Computed values

At the TM level, La3AlTl3Sn2 intermetallic (space group Cm, No. 8) shows an energy of formation of -0.53 eV per atom.
According to GGA-PBEsol, Cu2CdGeSe2S2 (space group Fmm2, No. 42) has an energy of formation of -0.38 eV per atom.
According to DFT-LDA, the platinum palladium silicide PtPdSi4 (space group R-3m, No. 166) (remark: doubtful: it includes the strain energy of another functional's geometry) has an energy of formation of -0.36 eV per atom.
According to PET-OMAD-S (machine-learned potential), Sc5ZrRh6 (space group Cmmm) has an energy of formation of -0.98 eV per atom.
According to AM05, Ba3SrSb4O14 (space group Amm2, No. 38) (remark: doubtful: it includes the strain energy of another functional's geometry) has an energy of formation of -1.89 eV per atom.
At the HSE level, CoPtSe4 (space group P1) (remark: doubtful: it includes the strain energy of another functional's geometry) shows an energy of formation of -0.38 eV per atom.
According to r²SCAN, TaNbCo intermetallic (space group Fmmm, No. 69) has an energy of formation of -0.15 eV per atom.
According to r2SCAN+D4, a sheet of SrTl2O2 (space group R-3m) (1 layer) has an energy of formation of -1.61 eV per atom.